Simulation summary

Within r2SCAN, an O atom (bonded to 2 In and 1 Ga; 3.91 Å from the defect) at an O vacancy holding two H (charge +2; as one H on metal and a hydroxyl; the missing O was bonded to 1 In and 2 Ga; nearest metals Ga at 2.0 Å, Ga at 2.1 Å, In at 2.4 Å, In at 3.0 Å and Ga at 3.7 Å) in amorphous In-Ga oxide (In:Ga = 2:1) (remark: not checked against measurements; a learned potential made the glass; without the cell's charged background, about 0.2 eV higher per unit of positive charge; with the core hole its sign may differ) is found to have an initial-state chemical shift of the O 1s binding energy from its mean in the defect-free film of -0.31 eV and an initial-state ΔBE(O 1s) vs. the same atom without the defect of -0.10 eV.
Within r2SCAN, an O atom (neighbours Ga at 1.84 Å (which has 4 O), Ga at 1.98 Å (5 O), In at 2.14 Å (6 O); 2.47 Å from the defect) at interstitial H (charge -1; as H on metal; nearest metals Ga at 1.8 Å, In at 1.9 Å, Zn at 3.0 Å, In at 3.4 Å and In at 3.4 Å) in a-InGaZnO (In:Ga:Zn = 3:1:1) (remark: not checked against measurements; a learned potential made the glass; usually not the lowest form at this charge; without the cell's charged background, about 0.2 eV higher per unit of positive charge; with the core hole its sign may differ) is found to have an initial-state chemical shift of the O 1s binding energy from its mean in the defect-free film of -0.21 eV and an initial-state ΔBE(O 1s) vs. the same atom without the defect of -0.68 eV.
An O atom (bonded to 1 In and 2 Zn; 3.21 Å from the defect) at interstitial H (charge +1; as a hydroxyl; nearest metals Zn at 2.3 Å, Zn at 2.4 Å, In at 2.6 Å, In at 2.8 Å and In at 2.9 Å) in amorphous In-Zn-O with In:Zn = 1:3 was studied in r2SCAN (remark: not checked against measurements; a learned potential made the glass; without the cell's charged background, about 0.2 eV higher per unit of positive charge; with the core hole its sign may differ), where its initial-state chemical shift of the O 1s binding energy from its mean in the defect-free film equals -0.04 eV and its initial-state ΔBE(O 1s) vs. the same atom without the defect equals 0.24 eV.
An O atom (bonded to 4 In; 3.15 Å from the defect) at interstitial H (charge -1; as a hydroxyl; nearest metals In at 2.6 Å, In at 2.6 Å, In at 2.7 Å, In at 2.8 Å and In at 3.1 Å) in a-InGaZnO (In:Ga:Zn = 10:1:1) was studied in r2SCAN (remark: not checked against measurements; a learned potential made the glass; it may ionize in a larger cell; metals trap two of the electrons, and in HSE06 such forms are almost never as stable as charge +1; without the cell's charged background, about 0.2 eV higher per unit of positive charge; with the core hole its sign may differ), where its initial-state chemical shift of the O 1s binding energy from its mean in the defect-free film equals 0.55 eV and its initial-state ΔBE(O 1s) vs. the same atom without the defect equals -0.09 eV.